First-principles data

GeHf₃O₈ (C2, no. 5), +3.38% shear, axes [001] and [010] by r2SCAN+rVV10 -> effective mass of electrons 0.68 m_0
Sr₂HfTiO₆ (Amm2, no. 38), input structure: Amm2 (No. 38) by DFT (LDA) -> effective mass of electrons 2.59 m_0
YScGa₄N₆ (Cm, no. 8), -1.2% (001) biaxial strain by DFT-PBE -> effective mass of electrons 0.42 m_0
ScGe2NbO6 (Amm2) by RPBE -> effective mass of electrons 1.13 m_0
TiSi₂C₃ (P3m1, no. 156), -0.75% (0001) biaxial strain by DFT (LDA) -> effective mass of electrons 1.11 m_0
Mo₃WS₈ (Imm2, no. 44), +1.5% uniaxial deformation along [001] by GFN1-xTB (tight binding) -> effective mass of electrons 0.81 m_0
In2Ga6Te3Se5 (P3m1), at 2 GPa by r2SCAN+D3(BJ) -> effective mass of electrons 0.31 m_0
MgGe₂TiO₅ (P3m1, no. 156) by r2SCAN+rVV10 (remark: doubtful) -> effective mass of electrons 1.54 m_0
δ-MgB₂H₈, -1% (100) biaxial strain by DFT (r2SCAN) -> effective mass of electrons 0.59 m_0
BN (P-6m2), +1.5% biaxial strain in the (0001) plane by GFN1-xTB (tight binding) (remark: doubtful) -> effective mass of electrons 1.55 m_0
H₂TeO₄ (P2₁2₁2₁, no. 19), constrained to the H₂SeO₄ lattice by r2SCAN+rVV10 -> effective mass of electrons 0.56 m_0
LiScO₂ (P6₃/mmc, no. 194) by DFT (r2SCAN) -> effective mass of electrons 0.60 m_0
HfZrSn₃S₅Se₅ (P3m1, no. 156) by PBE+D3(BJ) -> effective mass of electrons 0.59 m_0
ScAlO₃ (I4/mcm, no. 140) by DFT-PBEsol -> effective mass of electrons 1.18 m_0
RuO₄ (C2/c, no. 15), -0.75% (100) biaxial strain by r2SCAN+D3(BJ) -> effective mass of electrons 2.33 m_0
TiSiC2 (R3m), +2% biaxial strain in the (0001) plane by DFT-PBEsol (remark: doubtful) -> effective mass of electrons 0.97 m_0
Al₅BN₆ (P3m1, no. 156), under 7.5 GPa by DFT-PBEsol -> effective mass of electrons 0.38 m_0
B6N5P (Cm), -2% biaxial strain in the (010) plane by GFN1-xTB (tight binding) -> effective mass of electrons 1.31 m_0
Be2C (Fm-3m), -2.25% uniaxial strain along [111] by DFT-PBEsol -> effective mass of electrons 0.30 m_0
AlIn₂Ga₃N₆ (Cm, no. 8), +0.5% uniaxial deformation along [100] by WC -> effective mass of electrons 0.12 m_0
thortveitite-type In₂Si₂O₇ by DFT-PBE -> effective mass of electrons 0.35 m_0
TlNa₂AgO₂ (I4mm, no. 107) by DFT-PBEsol -> effective mass of electrons 0.77 m_0
HgZn5Te6 (Cm), -3% biaxial strain in the (100) plane by DFT (r2SCAN) -> effective mass of electrons 0.10 m_0
Cd₄S₂SeTe (Pm, no. 6) by DFT (r2SCAN) -> effective mass of electrons 0.12 m_0